First-principles data

Task: estimate the hybrid DFT (HSE06) result for a neutral Y vacancy (8-fold site) in Mg3Y2 [P4/mmm] (40-atom cell, Y-rich) (remark: doubtful: it includes the strain energy of another functional's geometry).
Answer: E_f 1.84 eV

Task: estimate the DFT (r2SCAN) result for the (100) face of Co3Si [No. 63] (9.3 Å film).
Answer: ⟨dNN⟩ 2.319 Å, slab thickness between the outermost nuclei 8.620 Å and shortest interatomic distance d_min 2.290 Å

Q: What does DFT-PBEsol give for the (010) face of ordered Mg0.5Hg0.5S [No. 8] (10.3 Å film)?
A: The valence band maximum below the vacuum level is 6.04 eV.

Q: What does MACE-MPA-0 (machine-learned potential) give for platinum-site nickel (NiPt) in Ru2PtGa4 [No. 139] (1 in 4)?
A: The ΔE_sub is 0.36 eV.